r2SCAN predicts that the (001) face of Ni3PdSi4 (space group #11) (top layer Si, then Ni) has a vacuum work function of 4.69 eV.
r2SCAN gives the (101) surface of LaAuGa (space group Imm2) (ending in half a plane of Au over 2 Ga) a vacuum work function of 4.33 eV.
r2SCAN predicts that the (100) face of Mg6Bi2PN (space group #225) (top layer half a layer of Bi, then Mg) has a vacuum work function of 3.88 eV.
r2SCAN predicts that the (11-20) face of ErMgPd (space group #189) (top layer half a layer of Mg, then 2 Er) has a vacuum work function of 2.99 eV.
r²SCAN+rVV10 predicts that the (01-1) surface of Ti3Te5 (space group P-1) (ending in Ti over 5 Te, Ti and 3 Ti) has a vacuum work function of 3.62 eV.
r2SCAN gives the (001) face of ScCo2CP (space group #63) (top layer ScP, then Co) a vacuum work function of 3.49 eV.
r2SCAN predicts that the (100) face of Mn2Fe21B6 (space group #225) (top layer 2 Mn, then B) has a vacuum work function of 4.07 eV.
r²SCAN+rVV10 gives the (10-11) face of Sb3Se4 (space group #166) (top layer Sb, then Se, Se, Sb and Se) a vacuum work function of 4.33 eV.
r2SCAN gives the (010) face of MgZrZnGa (space group #47) (top layer MgGa, then ZrZn) a vacuum work function of 3.70 eV.
r2SCAN gives the (100) face of TbCu4Ag (space group #216) (top layer half a layer of Cu, then Ag) a vacuum work function of 4.15 eV.
r2SCAN gives the (10-11) face of rhombohedral perovskite LaNiO3 (top layer half a layer of LaO, then O) a vacuum work function of 4.31 eV.
r2SCAN predicts that the (011) face of Sc2ZrN (space group #71) (top layer Sc, then N) has a vacuum work function of 3.13 eV.
r2SCAN predicts that the (001) surface of YNiGe3 (space group Cmmm) (ending in YGe over NiGe2) has a vacuum work function of 3.73 eV.
r2SCAN predicts that the (111) face of Ag2PO4 (space group #70) (top layer Ag, then O) has a vacuum work function of 6.05 eV.
r²SCAN+rVV10 predicts that the (010) face of Ag2ZnSnTe3S (space group #8) (top layer ZnSnTeS, then Ag) has a vacuum work function of 5.43 eV.
As measured, Zr (P63/mmc) has a work function of 4.1 eV (thermionic emission). r2SCAN gives the (0001) face of omega-phase zirconium (top layer 2 Zr, then Zr) a vacuum work function of 3.32 eV.
r2SCAN predicts that the (001) face of LaNiPdSi2 (space group #119) (top layer half a layer of La, then Si) has a vacuum work function of 2.26 eV.
r2SCAN gives the (101) face of MnRhGe (space group #46) (top layer RhGe, then MnRh) a vacuum work function of 4.70 eV.
r2SCAN gives the (10-11) face of Y10In3Sn3 (space group #189) (top layer Y, then Y and Sn) a vacuum work function of 3.09 eV.
r2SCAN predicts that the (110) surface of CoSn3 (space group Cmce) (ending in Sn over Sn and Co) has a vacuum work function of 4.32 eV.
r²SCAN+rVV10 predicts that the (001) face of Hg2ZnSe3 (space group #9) (top layer 2 Se, then Hg2Zn) has a vacuum work function of 4.43 eV.
r2SCAN predicts that the (100) face of half-Heusler HfRuSb (top layer HfSb, then Ru) has a vacuum work function of 3.77 eV.
r2SCAN gives the (10-11) surface of TaNiP8 (space group P-31c) (ending in 3 P over P) a vacuum work function of 5.12 eV.
r2SCAN gives the (111) face of pyrite-type platinum diarsenide (top layer 3 As, then As) a vacuum work function of 4.91 eV.
r2SCAN gives the (201) face of Fe5O7 (space group #12) (top layer FeO, then Fe) a vacuum work function of 5.02 eV.
r2SCAN gives the (111) face of copper(II) aluminate spinel (top layer half a layer of O, then 3 Al) a vacuum work function of 6.65 eV.
r2SCAN predicts that the (001) surface of Eu2In (space group Pnma) (ending in Eu over In) has a vacuum work function of 2.45 eV.
r2SCAN predicts that the (101) face of ScNiRu (space group #74) (top layer Ni, then Sc) has a vacuum work function of 3.36 eV.
r2SCAN gives the (101) face of TiW7 (space group #123) (top layer TiW, then 2 W) a vacuum work function of 3.73 eV.
r2SCAN gives the (001) face of Ni2SnP (space group #62) (top layer Ni (out of 4 Ni), then SnP, 3 Ni (out of 4 Ni) and SnP) a vacuum work function of 4.48 eV.
r2SCAN gives the (20-1) face of TaW8Mo3 (space group #12) (top layer half a layer of W, then W, W, W, Mo and W) a vacuum work function of 4.15 eV.
r2SCAN predicts that the (10-12) face of LaAuGe (space group #186) (top layer Ge, then Au and 2 La) has a vacuum work function of 3.66 eV.